Computed values

crystal  system  functional  remark  initial-state contribution to the In 1s binding energy shift from the average over In atoms in the defect-free film [eV]  initial-state ΔBE(In 1s) vs. the same atom without the defect [eV]
non-crystalline In-Ga oxide of metal composition In:Ga = 2:1  In atom (neighbours O at 2.09, 2.17, 2.18, 2.22 and 2.23 Å; H at 1.94 Å; nearest metal Ga at 3.09 Å; 1.94 Å from the defect) at an O vacancy holding two H (charge +2; as one H on metal and a hydroxyl; the missing O was bonded to 4 In; nearest metals In at 2.1 Å, In at 2.2 Å, In at 2.5 Å, In at 2.6 Å and Ga at 3.6 Å)  r²SCAN  not checked against measurements; a learned potential made the glass; without the cell's charged background, about 0.2 eV higher per unit of positive charge; with the core hole its sign may differ  0.06  0.34
non-crystalline In–Ga–Zn oxide with [In]:[Ga]:[Zn] = 3:1:1  In atom (bonded to 5 O; 2.95 Å from the defect) at interstitial H (charge -1; as a hydroxyl; nearest metals Zn at 2.5 Å, In at 2.6 Å, In at 2.6 Å, Ga at 2.6 Å and In at 2.9 Å)  r²SCAN  not checked against measurements; a learned potential made the glass; metals trap two of the electrons, and in HSE06 such forms are almost never as stable as charge +1; includes a lasting rearrangement of the glass; without the cell's charged background, about 0.2 eV higher per unit of positive charge; with the core hole its sign may differ  0.06  0.11
amorphous In-Ga-Zn oxide (In:Ga:Zn = 5:1:6)  In atom (bonded to 7 O; 3.95 Å from the defect) at an O vacancy with one H 2.5 Å away (charge -1; as H on metal; the missing O was bonded to 3 In; the metals nearest to the vacant site are In at 1.9 Å, In at 2.2 Å, In at 2.4 Å, In at 2.5 Å and Ga at 3.6 Å)  r²SCAN  not checked against measurements; a learned potential made the glass; it may ionize in a larger cell; metals trap two of the electrons, and in HSE06 such forms are almost never as stable as charge +1; includes a lasting rearrangement of the glass; without the cell's charged background, about 0.2 eV higher per unit of positive charge; with the core hole its sign may differ  0.24  0.04
non-crystalline In-Zn oxide of metal composition In:Zn = 1:2  In atom (bonded to 6 O; 3.48 Å from the defect) at an O vacancy holding one H (charge +1; as H on metal; the missing O was bonded to 4 Zn; nearest metals Zn at 1.9 Å, Zn at 1.9 Å, Zn at 2.4 Å, Zn at 3.1 Å and Zn at 3.2 Å)  r²SCAN  not checked against measurements; a learned potential made the glass; without the cell's charged background, about 0.2 eV higher per unit of positive charge; with the core hole its sign may differ  -0.02  -0.06
amorphous In-Ga oxide (In:Ga = 3:1)  In atom (bonded to 6 O; to 7 O without the defect; 2.67 Å from the defect) at an O vacancy (charge +2; the missing O was bonded to 4 In; nearest metals In at 2.5 Å, In at 2.6 Å, In at 2.7 Å, In at 2.8 Å and Ga at 2.9 Å)  r²SCAN  not checked against measurements; a learned potential made the glass; without the cell's charged background, about 0.2 eV higher per unit of positive charge; with the core hole its sign may differ  -0.17  -0.30
amorphous In-Zn oxide (In:Zn = 5:1)  In atom (bonded to 5 O; 3.80 Å from the defect) at an O vacancy (charge +2; the missing O was bonded to 3 In; nearest metals In at 2.2 Å, In at 2.4 Å, In at 2.7 Å, Zn at 2.9 Å and In at 3.4 Å)  r²SCAN  not checked against measurements; a learned potential made the glass; without the cell's charged background, about 0.2 eV higher per unit of positive charge; with the core hole its sign may differ  0.48  0.11
amorphous form of In2O3  In atom (bonded to 4 O; 3.99 Å from the defect) at an O vacancy (charge +2; the missing O was bonded to 3 In; nearest metals In at 2.3 Å, In at 2.4 Å, In at 3.3 Å, In at 3.4 Å and In at 4.0 Å)  r²SCAN  not checked against measurements; a learned potential made the glass; includes a lasting rearrangement of the glass; without the cell's charged background, about 0.2 eV higher per unit of positive charge; with the core hole its sign may differ  0.14  -0.20
non-crystalline In-Zn oxide of metal composition In:Zn = 2:1  In atom (bonded to 5 O; to 6 O without the defect; 2.39 Å from the defect) at an O vacancy (charge +2; the missing O was bonded to 3 In; nearest metals In at 2.3 Å, In at 2.3 Å, In at 2.4 Å, Zn at 3.1 Å and In at 3.6 Å)  r²SCAN  not checked against measurements; a learned potential made the glass; without the cell's charged background, about 0.2 eV higher per unit of positive charge; with the core hole its sign may differ  0.27  0.49
non-crystalline In–Ga–Zn oxide with [In]:[Ga]:[Zn] = 4:1:1  In atom (bonded to 6 O; 3.97 Å from the defect) at an O vacancy with one H 4.2 Å away (charge -1; as H on metal; the missing O was bonded to 1 In and 2 Ga; the metals nearest to the vacant site are Zn at 1.7 Å, In at 1.8 Å, In at 2.3 Å, In at 2.4 Å and Ga at 3.5 Å)  r²SCAN  not checked against measurements; a learned potential made the glass; metals trap two of the electrons, and in HSE06 such forms are almost never as stable as charge +1; without the cell's charged background, about 0.2 eV higher per unit of positive charge; with the core hole its sign may differ  0.14  0.21